Simulation summary

MgGa12 (Im-3)
functional: r2SCAN
average atomic basin volume of magnesium from Bader analysis: 5.8 Å³
average atomic basin volume of gallium from Bader analysis: 19.2 Å³

Sr2RhO3 (#71)
functional: r2SCAN
average atomic basin volume of strontium from Bader analysis: 16.2 Å³
average atomic basin volume of rhodium from Bader analysis: 16.8 Å³
average atomic basin volume of oxygen from Bader analysis: 13.6 Å³